| Compound | Case | Theory | Remark | Result |
|---|---|---|---|---|
| a-InGaZnO (In:Ga:Zn = 1:1:2) | O atom (bonded to 1 In and 3 Zn at 1.91 to 2.19 Å), defect-free, quenched sample 8 | r²SCAN | such values missed their lab check; a learned potential made the glass | C_Q(¹⁷O) 1.18 MHz; η_Q 0.19 |
| Cl loss from SiCl₄* to give SiCl₃* and Cl* on the Si-terminated (10-12) facet of NbSi₂ already carrying 13.7 Si adatoms per nm² | 1.53 nm² cell | optB88-vdW//rev-vdW-DF2 | the same calculation in rev-vdW-DF2 missed its lab check on clean surfaces' barriers; the layer has a lower arrangement that the search missed | E_TS − E_IS, with the adsorbed reactant as initial state 0.34 eV; energy of the activated complex relative to the reactant in the gas phase -0.24 eV |